First-principles data

- formation of the Br⁺ fragment ion from gaseous InFBr⁺ by neutral loss of InF: ωB97M-V//ωB97X-D3(BJ) (remark: not checked against measurements) dissociation energy at 0 K 4.60 eV
- gaseous IrF6, from the crystal with space group Pnma, 4 formula units per primitive cell: r2SCAN on an unrelaxed geometry taken from a crystal energy of the S = 1/2 state relative to the S = 3/2 state 46 kJ/mol
- gas-phase dissociation HfCpF3⁺ → HfCpF2⁺ + F: ωB97M-V//ωB97X-D3(BJ) (remark: not checked against measurements) dissociation energy at 0 K 4.12 eV
- an isolated pair of neutral Zn and Kr atoms, lowest electronic state found, relative to the separate atoms: scalar-relativistic PBE0 (remark: not checked against measurements) interaction energy (0.6 Å apart) 975.7 eV, interaction energy (0.7 Å apart) 557.1 eV, interaction energy (0.8 Å apart) 317.3 eV, interaction energy (0.9 Å apart) 190.4 eV, interaction energy (1 Å apart) 119.8 eV, interaction energy (1.1 Å apart) 78.08 eV
- cubic Ta in Im-3m, ledge along [001] on the (110)-oriented surface, non-reconstructed (750) vicinal slab, 1 ML step height, 13.9 Å terrace width: RPBE on rescaled PBEsol geometries (remark: such dipoles came out smaller than the few measured ones) step dipole moment per period (positive if it lowers the work function) 0.469 D
- free-standing (0001) film of 4 cation layers cut from hexagonal (P-3m1) La2O3, Miller indices referred to a 3.9 × 3.9 × 6.1 Å cell, under +2% biaxial strain, clean surfaces: r2SCAN on r2SCAN+rVV10 geometries (remark: not checked against measurements) surface energy (mean of both faces, relative to the equally strained crystal) 0.9 J/m², energy relative to the bulk hexagonal (P-3m1) phase without strain 400 meV per cation, energy of the equally strained crystal that it was cut from relative to the bulk hexagonal (P-3m1) phase without strain 19.2 meV per cation, magnitude of the difference between its faces' vacuum levels 0.00 eV
- amorphous InGaZnO_x (In/Ga/Zn molar ratio 4/2/3), O atom (bonded to 3 In and 1 Zn at 1.88 to 2.45 Å), sample 4, generated by quenching, no defect introduced: r2SCAN with semicore states (remark: such values missed their lab check; a learned potential made the glass; the sign means little, as η is near 1) quadrupole coupling C_Q of ¹⁷O 3.35 MHz
- CFO* dissociation to CO* + F* at the (111) surface of iridium: harmonic transition-state theory on RPBE//rev-vdW-DF2 log10 of the forward rate constant in s⁻¹ (200 °C) 11.6, log10 of the forward rate constant in s⁻¹ (300 °C) 11.9, log10 of the forward rate constant in s⁻¹ (400 °C) 12.1, log10 of the backward rate constant in s⁻¹ (300 °C, per site at unit coverages) 3.4